Relaxed structures from a DFT study of amorphous Ru65Nb35; melt-quenched

They can include metastable forms, forms that only their symmetry keeps from distorting, and reference structures, such as a clean host or a free molecule. Many lattices were held, and may come from another functional. Learned potentials proposed many of the starting structures, and made any amorphous part.

A cell of the glass (49 Nb and 91 Ru atoms), relaxed in PBEsol with its volume free:
140
Lattice="12.889 0 0 0 12.889 0 0 0 12.889" pbc="T T T"
Ru 8.165 3.216 0.135
Ru 10.543 9.564 0.105
Ru 5.153 12.498 0.123
Ru 10.44 1.241 0.171
Ru 12.804 7.795 0.238
Ru 3.924 8.808 0.224
Nb 0.274 0.822 0.407
Ru 6.039 9.978 0.513
Ru 9.332 11.785 0.58
Ru 5.715 2.356 0.741
Ru 9.091 5.583 0.763
Nb 3.787 4.246 1.184
Nb 3.131 0.914 1.316
Ru 6.583 4.922 1.265
Nb 1.831 8.906 1.581
Ru 11.655 12.065 1.639
Ru 1.656 3.068 1.72
Ru 8.266 9.27 1.7
Ru 11.884 2.775 1.789
Ru 7.22 11.734 1.771
Ru 11.354 5.221 1.926
Nb 0.904 5.872 1.957
Nb 10.481 7.763 2.019
Ru 7.858 1.469 2.058
Ru 3.369 6.838 2.133
Nb 5.736 7.889 2.065
Ru 1.399 11.637 2.063
Nb 4.263 11.027 2.173
Ru 12.343 9.626 2.405
Ru 8.65 3.87 2.631
Ru 5.272 0.558 2.713
Ru 7.858 6.64 2.764
Nb 10.28 1.036 2.922
Ru 0.596 0.938 3.078
Nb 9.864 10.714 3.181
Nb 6.116 3.051 3.318
Ru 5.122 5.477 3.298
Ru 6.593 9.841 3.692
Ru 2.58 4.963 3.948
Ru 1.519 7.577 3.891
Ru 2.915 12.637 3.893
Nb 3.887 9.066 3.993
Nb 0.456 3.428 4.11
Ru 10.674 3.614 4.069
Ru 1.569 10.178 4.118
Nb 7.436 12.656 4.078
Nb 3.173 2.338 4.163
Ru 8.977 8.62 4.22
Ru 12.358 5.881 4.274
Nb 9.832 6.058 4.318
Nb 12.395 11.835 4.278
Ru 8.391 2.234 4.68
Ru 7.371 4.917 4.689
Nb 12.004 8.505 4.726
Ru 5.161 11.683 4.939
Nb 6.386 7.399 5.005
Ru 11.836 1.55 5.126
Ru 3.714 6.876 5.199
Ru 9.766 12.569 5.17
Ru 5.444 1.427 5.28
Ru 1.378 1.118 5.623
Ru 4.944 4.766 5.709
Nb 7.749 10.234 5.926
Ru 10.599 10.164 6.007
Nb 1.154 6.142 6.139
Nb 2.915 11.007 6.223
Ru 11.901 4.038 6.289
Ru 8.539 7.168 6.342
Ru 5.066 9.266 6.309
Ru 0.275 10.49 6.437
Ru 9.264 4.434 6.462
Ru 2.242 8.572 6.456
Ru 7.494 0.233 6.627
Ru 11.116 6.659 6.62
Nb 6.935 2.985 6.689
Ru 1.575 3.551 6.653
Ru 3.682 0.424 6.764
Nb 9.889 1.749 6.767
Ru 11.768 12.576 6.895
Ru 4.002 2.934 6.954
Ru 6.79 5.558 7.256
Ru 4.482 6.731 7.618
Nb 5.794 11.446 7.713
Ru 12.725 1.984 7.755
Nb 12.531 8.488 7.799
Ru 9.628 8.839 7.936
Nb 9.498 11.598 7.868
Ru 1.311 12.598 7.85
Nb 6.868 8.24 8.064
Ru 12.756 5.563 8.316
Nb 2.587 5.018 8.512
Nb 10.733 3.479 8.634
Nb 5.262 1.26 8.724
Nb 9.117 6.013 8.668
Ru 1.686 10.162 8.702
Ru 1.928 7.52 8.763
Nb 4.165 9.168 8.84
Ru 12.124 11.134 8.947
Nb 8.13 1.031 8.953
Nb 2.352 1.863 8.962
Ru 7.792 3.78 9.01
Nb 5.092 4.091 9.03
Ru 3.569 11.849 8.964
Ru 10.882 0.545 9.228
Ru 7.573 10.424 9.283
Ru 11.112 7.282 9.508
Ru 6.509 6.286 9.753
Ru 0.737 3.704 9.877
Ru 3.922 6.694 10.311
Ru 8.443 7.983 10.38
Nb 10.31 9.882 10.361
Ru 12.788 9.148 10.543
Nb 0.994 12.292 10.521
Ru 6.223 12.43 10.454
Ru 11.255 4.873 10.563
Nb 0.638 6.475 10.688
Ru 9.068 12.253 10.696
Ru 6.686 2.309 10.789
Ru 9.337 2.535 10.826
Nb 11.968 2.003 10.917
Ru 5.776 8.366 11.015
Ru 3.514 0.083 11.068
Ru 2.928 4.486 11.173
Ru 8.722 5.223 11.182
Nb 2.338 8.999 11.18
Ru 4.668 10.575 11.191
Nb 4.284 2.35 11.567
Ru 11.467 12.153 11.649
Ru 1.73 1.964 11.684
Nb 6.14 4.614 11.685
Nb 7.9 10.254 11.874
Nb 10.623 7.1 12.007
Nb 7.645 0.612 12.475
Nb 0.47 4.29 12.557
Ru 2.341 6.537 12.64
Ru 10.681 3.82 12.729
Ru 4.894 6.481 12.748
Ru 2.704 11.234 12.738
Nb 7.554 7.37 12.777
Nb 0.166 10.5 12.762

A cell of the glass (49 Nb and 91 Ru atoms), relaxed in PBEsol with its volume free:
140
Lattice="12.8938 0 0 0 12.8938 0 0 0 12.8938" pbc="T T T"
Ru 6.16 6.968 0.041
Nb 9.493 8.403 0.15
Ru 3.502 0.926 0.176
Ru 8.719 1.684 0.335
Ru 1.182 7.534 0.332
Nb 1.625 4.85 0.381
Nb 6.157 1.07 0.498
Nb 11.276 2.381 0.476
Nb 11.531 5.534 0.605
Ru 10.919 10.605 0.62
Ru 4.724 11.61 0.572
Ru 8.771 6.023 0.719
Ru 3.5 9.197 0.671
Ru 1.007 10.362 0.661
Ru 1.038 2.229 0.919
Nb 6.52 9.455 1.068
Nb 12.505 12.72 1.076
Ru 4.338 5.361 1.416
Nb 12.09 8.503 1.663
Ru 9.578 12.62 1.794
Ru 5.831 3.049 2.131
Nb 8.961 3.747 2.107
Ru 6.981 11.892 2.181
Nb 2.343 12.388 2.182
Nb 3.309 2.509 2.317
Ru 6.745 5.467 2.26
Nb 2.64 7.138 2.365
Ru 5.178 7.682 2.412
Ru 7.894 7.77 2.407
Ru 12.065 3.932 2.497
Ru 4.762 0.303 2.73
Nb 9.526 10.053 2.711
Ru 7.794 1.377 2.822
Ru 2.204 9.869 2.836
Ru 4.689 10.443 2.778
Ru 10.514 1.771 2.939
Ru 1.646 4.361 2.859
Ru 0.103 6.478 2.899
Nb 10.362 6.337 2.982
Ru 12.59 10.583 3.026
Nb 0.561 1.755 3.526
Ru 7.031 9.935 3.832
Nb 4.547 5.285 3.994
Nb 11.27 12.472 4.102
Ru 8.597 12.191 4.236
Ru 7.24 3.435 4.291
Ru 4.968 2.373 4.455
Ru 10.189 3.915 4.473
Nb 8.12 5.713 4.475
Ru 2.814 0.735 4.643
Ru 9.041 8.195 4.584
Ru 2.129 6.163 4.694
Ru 6.296 7.471 4.699
Nb 11.66 8.227 4.657
Ru 1.251 8.702 4.725
Nb 4.019 8.538 4.758
Ru 1.3 11.613 4.822
Ru 2.605 3.317 4.859
Nb 6.085 12.835 4.923
Ru 3.981 11.331 5.043
Nb 12.759 4.645 5.071
Nb 9.021 1.679 5.306
Ru 11.76 1.891 5.428
Ru 12.019 10.533 5.696
Nb 9.434 10.321 5.787
Ru 10.414 6.138 5.946
Ru 6.222 5.405 6.299
Nb 6.52 10.005 6.289
Ru 6.656 2.222 6.484
Ru 4.324 3.985 6.451
Nb 1.21 1.983 6.577
Ru 0.241 6.865 6.577
Ru 2.778 7.442 6.733
Ru 10.287 12.619 6.666
Ru 1.948 4.806 6.921
Nb 8.177 7.505 6.882
Ru 7.701 12.632 6.949
Nb 4.188 1.438 6.958
Nb 8.464 4.256 6.992
Ru 11.172 4.023 7.137
Nb 1.261 9.751 7.106
Ru 3.892 9.865 7.076
Ru 10.828 8.342 7.175
Ru 2.56 12.234 7.15
Ru 12.851 12.56 7.17
Ru 5.424 7.712 7.346
Ru 5.231 12.013 7.512
Ru 8.823 2.041 8.065
Nb 11.437 1.739 8.155
Ru 8.721 10.194 8.188
Nb 11.372 10.602 8.364
Ru 5.762 3.449 8.533
Ru 3.01 3.035 8.64
Nb 4.05 5.602 8.63
Ru 9.389 6.102 8.593
Ru 11.855 6.27 8.696
Ru 6.386 0.929 8.834
Ru 6.773 5.769 8.774
Ru 1.56 6.525 8.811
Nb 0.559 3.942 8.937
Ru 5.721 9.806 8.874
Ru 1.141 1.026 9.052
Ru 0.012 8.614 9.14
Ru 7.65 8.185 9.228
Nb 3.264 8.378 9.262
Ru 1.047 11.249 9.254
Nb 9.082 12.666 9.267
Ru 3.613 0.568 9.422
Ru 3.526 10.987 9.483
Nb 10.64 4.149 9.744
Ru 11.705 12.687 9.686
Nb 10.231 8.312 9.856
Nb 7.807 3.409 10.132
Ru 7.229 11.238 10.198
Ru 5.484 7.489 10.273
Ru 10.108 1.831 10.625
Nb 5.047 2.283 10.779
Ru 2.534 4.822 10.797
Ru 5.379 5.012 10.915
Ru 9.859 10.615 10.909
Nb 0.368 6.503 11.028
Nb 8.011 6.311 11.095
Ru 5.199 12.48 11.091
Ru 7.533 0.919 11.178
Nb 2.055 2.327 11.214
Ru 10.638 6.309 11.311
Nb 1.687 9.355 11.282
Ru 12.742 1.151 11.513
Nb 4.874 9.817 11.503
Ru 12.541 11.306 11.547
Ru 12.593 3.943 11.637
Ru 7.551 9.033 11.598
Nb 2.195 12.258 11.657
Ru 11.961 8.814 11.88
Nb 3.597 6.889 12.07
Ru 9.582 3.995 12.166
Ru 10.433 12.812 12.186
Ru 3.976 3.494 12.719
Nb 8.071 11.533 12.678
Nb 6.82 4.112 12.815

A cell of the glass (49 Nb and 91 Ru atoms), relaxed in PBEsol with its volume free:
140
Lattice="12.8851 0 0 0 12.8851 0 0 0 12.8851" pbc="T T T"
Ru 0.784 3.369 0.27
Ru 4.521 7.03 0.297
Nb 0.537 9.37 0.282
Ru 7.958 9.817 0.356
Ru 10.454 8.338 0.646
Ru 10.886 0.238 0.797
Nb 3.206 2.239 0.752
Ru 2.004 7.321 0.863
Ru 5.572 3.257 1.019
Nb 8.533 3.925 1.04
Ru 7.511 1.454 1.164
Nb 3.463 9.665 1.328
Ru 3.522 12.285 1.27
Ru 0.19 5.393 1.42
Nb 7.886 7.169 1.387
Ru 3.017 4.778 1.579
Nb 10.469 5.794 1.708
Nb 0.712 11.812 1.651
Ru 5.899 8.75 1.752
Nb 11.387 3.081 1.901
Nb 6.208 11.327 1.854
Ru 0.403 1.389 2.039
Nb 5.4 5.547 2.235
Ru 11.419 10.466 2.232
Ru 8.828 11.919 2.168
Ru 5.343 0.994 2.308
Ru 9.451 1.686 2.651
Nb 12.015 7.789 2.667
Nb 9.118 9.243 2.829
Ru 1.326 9.017 2.905
Ru 3.773 7.546 2.992
Ru 2.753 0.969 3.18
Ru 7.064 2.975 3.215
Nb 1.373 3.48 3.235
Ru 7.857 5.34 3.219
Ru 1.467 6.389 3.224
Nb 11.256 0.057 3.355
Nb 4.399 2.844 3.743
Ru 12.074 5.101 3.858
Nb 2.552 11.124 3.898
Ru 9.68 6.89 3.953
Ru 6.659 7.541 3.953
Ru 4.814 9.633 4.032
Ru 4.778 12.189 4.014
Nb 7.373 0.427 4.07
Ru 9.621 3.793 4.178
Ru 7.184 10.672 4.193
Ru 0.728 0.295 4.49
Nb 12.597 10.391 4.551
Ru 9.92 10.95 4.558
Ru 5.806 4.942 4.711
Nb 3.29 5.371 4.659
Nb 11.959 2.517 5.054
Ru 9.571 1.143 5.236
Ru 0.343 7.325 5.207
Ru 2.501 8.814 5.254
Ru 2.124 2.68 5.53
Nb 11.085 8.284 5.704
Nb 8.375 8.613 5.725
Nb 7.477 3.167 5.781
Ru 8.093 5.907 5.78
Nb 4.754 7.547 5.837
Nb 3.189 0.399 5.932
Ru 0.726 4.882 5.932
Ru 11.577 12.371 6.035
Nb 10.728 5.309 6.082
Ru 5.777 12.222 6.209
Ru 4.84 2.433 6.319
Ru 1.31 11.355 6.306
Ru 6.214 9.575 6.393
Nb 8.34 11.629 6.488
Ru 2.264 6.816 6.914
Ru 0.569 0.955 7.027
Ru 9.818 3.084 7.027
Nb 3.725 10.437 7.037
Ru 3.073 4.35 7.105
Ru 5.66 4.961 7.138
Ru 10.557 10.319 7.125
Ru 7.381 1.069 7.177
Nb 0.81 9.092 7.36
Ru 6.939 7.121 7.747
Ru 9.752 7.238 7.68
Nb 12.723 3.325 7.785
Nb 10.616 0.931 7.859
Nb 12.691 6.356 7.985
Ru 8.063 4.696 8.155
Ru 4.733 0.33 8.279
Ru 4.386 6.649 8.342
Nb 2.652 2.184 8.532
Ru 6.238 10.979 8.511
Ru 2.242 12.418 8.512
Nb 6.136 2.835 8.632
Nb 8.303 9.323 8.596
Nb 12.414 11.747 8.573
Ru 10.628 4.959 8.727
Ru 11.692 8.7 8.779
Ru 2.947 8.613 8.905
Ru 8.608 12.286 8.896
Ru 1.907 5.329 9.234
Ru 8.429 1.98 9.496
Ru 4.151 4.262 9.493
Ru 5.542 8.712 9.504
Ru 0.25 1.127 9.777
Ru 8.452 6.791 9.819
Ru 10.399 10.601 9.844
Ru 4.086 10.859 9.777
Ru 10.821 2.795 9.857
Nb 1.396 10.36 10.046
Nb 6.408 0.182 10.131
Nb 6.26 5.576 10.099
Ru 11.019 6.759 10.333
Nb 10.372 0.113 10.647
Nb 12.803 4.523 10.595
Nb 1.098 7.513 10.586
Ru 4.627 2.122 10.726
Ru 8.745 4.298 10.719
Ru 3.778 6.623 10.757
Ru 7.789 10.659 10.75
Nb 3.15 0.177 10.898
Ru 2.181 2.948 11.035
Ru 9.263 8.666 11.23
Ru 11.874 9.071 11.279
Ru 12.605 11.772 11.543
Ru 3.514 8.926 11.583
Nb 6.922 2.759 11.666
Nb 6.513 8.095 11.67
Nb 12.052 1.857 12.031
Nb 5.332 10.876 12.044
Ru 9.445 2.126 12.13
Ru 4.292 4.45 12.06
Ru 1.864 5.432 12.057
Ru 9.183 6.346 12.249
Ru 10.852 4.401 12.289
Ru 2.276 11.097 12.311
Ru 1.333 0.734 12.523
Ru 12.276 6.771 12.481
Nb 8.035 12.493 12.495
Ru 6.756 5.411 12.623
Ru 5.446 0.532 12.678
Nb 10.431 10.809 12.717
